compound; space group; system; theory; remark; result
Ca:HfO2, monoclinic P21/c, with Ca on 3.12% of cation sites, compensating V_O on 1.56% and uncompensated V_O on 3.12% of O sites; -; zero external stress, random alloy modelled by one Hf31CaO61 SQS; HSE06; "not checked against measurements; only r2SCAN+rVV10 found the lowest electronic state"; "shortest lattice parameter of the pseudocubic cell 5.126 Å; intermediate axis length of the pseudocubic unit cell 5.173 Å; longest edge of the pseudocubic cell 5.303 Å"
one Ca atom on substrate-free monolayer 1H-TaS2 with an isolated O_S point defect in the top S sublayer; -; at its adsorption site for approach from above, sheet supercell of 48 atoms; rev-vdW-DF2; -; adatom-side work function 4.82 eV
Rh(111) clean surface; -; reaction CCTBA → CO* + C11H10Co2O5* (dissociative adsorption), slab model with a 0.99 nm² lateral cell; r2SCAN+rVV10; r2SCAN+rVV10's magnetism here may be an artefact; "ZPE correction to the activation barrier, relative to the adsorbed state -0.02 eV; zero-point energy correction to the transition-state energy relative to the separated reactants -0.08 eV; change in zero-point energy on adsorption, before reaction -0.06 eV"
C-type (bixbyite) Y2O3(111) without adsorbates; -; "O atom (in CH3O; bonded to C, and to 2 Y of the surface) of reacted MeOH (split into CH3O (on Y) and H (on O)), adsorbed at an areal density of 0.52/nm²"; r2SCAN ΔSCF on r2SCAN+rVV10 geometries; "its lab check passed, but had no case like this; other products may be lower"; "O 1s core-level binding energy (CLBE, from the surface's pre-adsorption vacuum level, aligned to one measured peak) 535.61 eV; O 1s CLS relative to the substrate component 1.80 eV; O 1s initial-state shift vs. the substrate line 0.76 eV; O 1s XPS shift due to final-state effects, measured from the substrate's own peak 1.04 eV"
a-In-Ga-O (cation ratio In:Ga = 1:1); -; "O atom (bonded to 2 In and 1 Ga; 2.97 Å from the defect) (the lower in coupling of 2 such) at an O vacancy (charge +2; the missing O was bonded to 1 In and 2 Ga; nearest metals Ga at 1.7 Å, Ga at 1.8 Å, In at 2.1 Å, Ga at 2.9 Å and Ga at 3.2 Å)"; LAK on r2SCAN geometries; "such values missed their lab check; a learned potential made the glass; includes a lasting rearrangement of the glass"; ¹⁷O quadrupolar coupling constant C_Q 4.93 MHz
zinc-blende ZnS; F-43m, cubic; S_Zn defect, charge +2, atom: Zn with 3 S at 2.25 to 2.26 Å, 2.9 Å from the defect; HSE06 ΔSCF on r2SCAN geometries; such values missed their lab check, which had only other elements; change in zinc 2p binding energy from its perfect-crystal value 1.38 eV
polar o-ZrO2 co-doped on the cation sublattice with Sr (6.25%) and Nb (12.5%); -; 0 GPa, Zr26Nb4Sr2O64 quasirandom supercell, single configuration, single domain, 1-axis on the long axis, 3-axis on the polarization vector as defined from cubic fluorite; HSE06; not checked against measurements; "stiffness tensor element c44 74 GPa; stiffness tensor element c55 53 GPa; stiffness tensor element c66 92 GPa"
4H-silicon carbide; -; (P_C + H_i) complex, C(h) site, total magnetization 0 μ_B (q = +2) and 1 μ_B (q = +1), metastable structure at q = +2; HSE06; "one charge is never the lowest (negative U); the pair isn't bound at some charges; one vibration describes it poorly; such barriers missed their lab check, and real ones can be far lower"; classical hole-capture energy barrier from the crossing of the configuration-coordinate curves, initial charge +1 0.02 eV